formula; system; method; remark; EB(C 1s) (adsorbate-free surface E_vac = 0, calibrated to one experimental line) [eV]
am-SiO2 with a surface OH concentration of 4.1 per nm²; "C atom (in a molecule with no bond to the surface; bonded to 3 H and C) of intact adsorbed butanal, at a coverage of 0.69/nm²"; HSE06 ΔSCF on r²SCAN+rVV10 geometries; "its lab check passed, but had no case like this; one small patch, and a learned potential made the glass; the surface is metastable, as it has a lower form; at best metastable, as a reacted form is lower"; 289.92